Calculated properties

Sc2Co3Si5 (scandium cobalt silicide) in P4/mnc, No. 128; DFT-PBEsol; theoretical density 5.16 g/cm3; N(EF) 0.37 per eV per atom
alpha-platinum dioxide in P-3m1, No. 164; rev-vdW-DF2; theoretical density 10.66 g/cm3; E_hull (compound itself excluded from the hull) 48 meV/atom; vs experiment: density 10.2 g/cm³
As4BaO6S in P6/mmm, No. 191; optB86b-vdW; theoretical density 4.79 g/cm3
GaTi4VO12 (gallium titanium vanadium oxide) in Cmm2, No. 35; r2SCAN+rVV10; theoretical density 4.58 g/cm3; E_hull (compound itself excluded from the hull) 39 meV/atom; cohesion energy 6.44 eV per atom
InAlS3 in Pnma; r2SCAN+rVV10; theoretical density 3.46 g/cm3; cohesion energy 4.13 eV per atom
KSr5TaO8 in Immm; DFT-r2SCAN; theoretical density 5.01 g/cm3; E_hull (compound itself excluded from the hull) 23 meV/atom; cohesion energy 5.67 eV per atom
Cu2GeO4Zn in Pc, No. 7; DFT-r2SCAN; theoretical density 5.81 g/cm3; E_hull (compound itself excluded from the hull) 141 meV/atom; cohesion energy 4.22 eV per atom
Ag2BrCl in R-3m, No. 166; r2SCAN+rVV10; theoretical density 6.20 g/cm3; E_hull (compound itself excluded from the hull) 3 meV/atom; cohesion energy 2.83 eV per atom
Ru2AuAl3 in Cmmm; DFT-r2SCAN; theoretical density 9.57 g/cm3; E_hull (compound itself excluded from the hull) -15 meV/atom; cohesion energy 5.17 eV per atom; N(EF) 0.17 per eV per atom
Sr-Al-Sn compound Sr3Al2Sn2 in Immm, No. 71; DFT-PBE; theoretical density 4.09 g/cm3; E_hull (compound itself excluded from the hull) -10 meV/atom; cohesion energy 3.09 eV per atom; N(EF) 0.30 per eV per atom
Lu-Pt compound Lu3Pt in Pnma, No. 62; DFT-r2SCAN; theoretical density 11.83 g/cm3; E_hull (compound itself excluded from the hull) 17 meV/atom; cohesion energy 5.44 eV per atom; N(EF) 0.95 per eV per atom
Na3PO4 in R3c; DFT-r2SCAN; theoretical density 2.71 g/cm3; cohesion energy 4.59 eV per atom; vs experiment: Na3PO4 (P-421c): cohesive energy 3550.7 kJ/mol (enthalpy of atomisation at 298.15 K)
Ba-Rh compound BaRh2 in I4_1/amd, No. 141; DFT-PBEsol; theoretical density 8.11 g/cm3; N(EF) 1.39 per eV per atom
Mg-Cd compound MgCd in Pmma, No. 51; DFT-PBE; theoretical density 5.25 g/cm3; E_hull (compound itself excluded from the hull) -29 meV/atom; cohesion energy 1.23 eV per atom; N(EF) 0.32 per eV per atom
C11H9O10 in R3, No. 146; DFT-r2SCAN; theoretical density 1.39 g/cm3; E_hull (compound itself excluded from the hull) 104 meV/atom; cohesion energy 5.18 eV per atom
Al3BC3 in P63/mmc; DFT-r2SCAN; theoretical density 2.67 g/cm3; E_hull (compound itself excluded from the hull) 6 meV/atom; cohesion energy 5.90 eV per atom; vs experiment: Al3BC3 (phase not stated): density 2.58 g/cm³ (ceramic)
ZnHfF6 in R-3; r2SCAN+rVV10; theoretical density 5.59 g/cm3; E_hull (compound itself excluded from the hull) 29 meV/atom; cohesion energy 5.24 eV per atom
B2 GaIr; DFT-PBE; theoretical density 15.23 g/cm3; E_hull (compound itself excluded from the hull) 4 meV/atom; cohesion energy 5.34 eV per atom; N(EF) 0.29 per eV per atom
Ba5Ta2O10 (barium tantalum oxide) in Cm, No. 8; DFT-r2SCAN; theoretical density 7.21 g/cm3; cohesion energy 6.37 eV per atom
wurtzite cobalt(II) oxide; r2SCAN+U; theoretical density 5.21 g/cm3; E_hull (compound itself excluded from the hull) -89 meV/atom; vs experiment: CoO (cubic, Fm-3m): density 6.43 g/cm³
Cs2ICl in R-3m; r2SCAN+rVV10; theoretical density 4.35 g/cm3; E_hull (compound itself excluded from the hull) 34 meV/atom; cohesion energy 3.12 eV per atom
BrHLa in R-3m, No. 166; vdW-DF-cx; theoretical density 5.10 g/cm3; E_hull (compound itself excluded from the hull) -18 meV/atom; N(EF) 0.20 per eV per atom
thenardite (sodium sulfate); DFT-r2SCAN; theoretical density 2.70 g/cm3; E_hull (compound itself excluded from the hull) -144 meV/atom; cohesion energy 4.32 eV per atom; vs experiment: density 2.69 g/cm³ (288 to 298 K), cohesive energy 2877.2 kJ/mol (298 K)
Th-Ag-Au compound ThAgAu2 in Fm-3m, No. 225; DFT-r2SCAN; theoretical density 13.92 g/cm3; E_hull (compound itself excluded from the hull) 36 meV/atom; cohesion energy 4.46 eV per atom; N(EF) 0.81 per eV per atom
W2MoC3 (tungsten molybdenum carbide) in P-62m, No. 189; DFT-r2SCAN; theoretical density 13.31 g/cm3; E_hull (compound itself excluded from the hull) 0 meV/atom; cohesion energy 7.57 eV per atom; N(EF) 0.16 per eV per atom
LuIrSb (lutetium iridium antimonide) in F-43m, No. 216; DFT-r2SCAN; theoretical density 12.11 g/cm3; E_hull (compound itself excluded from the hull) -7 meV/atom; cohesion energy 5.60 eV per atom; N(EF) 0.79 per eV per atom
hexagonal SrNiO3 in P63/mmc; r2SCAN+U; theoretical density 5.44 g/cm3; E_hull (compound itself excluded from the hull) 17 meV/atom
Ag-Au-Cd compound AgAuCd2 in Fm-3m, No. 225; DFT-PBE; theoretical density 11.35 g/cm3; E_hull (compound itself excluded from the hull) -1 meV/atom; cohesion energy 1.91 eV per atom; N(EF) 0.26 per eV per atom
CeTiSb (cerium titanium antimonide) in P4/nmm, No. 129; r2SCAN+rVV10; theoretical density 6.82 g/cm3; cohesion energy 4.77 eV per atom
Sc2Zr3Pt3 in Cmcm; DFT-r2SCAN; theoretical density 9.99 g/cm3; E_hull (compound itself excluded from the hull) 58 meV/atom; cohesion energy 6.25 eV per atom; N(EF) 1.18 per eV per atom
Sr-Pd compound SrPd in Pm-3m, No. 221; DFT-PBE; theoretical density 6.17 g/cm3; E_hull (compound itself excluded from the hull) 65 meV/atom; cohesion energy 3.20 eV per atom; N(EF) 0.36 per eV per atom
TaVO5 (tantalum vanadium oxide) in P2_1/c, No. 14; r2SCAN+rVV10; theoretical density 4.67 g/cm3; E_hull (compound itself excluded from the hull) -16 meV/atom; cohesion energy 6.77 eV per atom